Compound	Space group	Case	Theory	Remark	Isotropic ¹¹B hyperfine coupling a [MHz]	Axial ¹¹B hyperfine coupling b (A∥ = a + 2b) [MHz]
h-BN	P6₃/mmc	vacancy–hydrogen defect pair (V_B–Hᵢ), at the measured lattice, charge -1, spin 1/2, about C2v symmetry, nucleus: B with 3 N at 1.41 to 1.48 Å, 1.41 Å from the atom with the most spin, mean of 2 alike	HSE06	in a test radical the isotropic part was over 25% off the all-electron value	8.56	5.22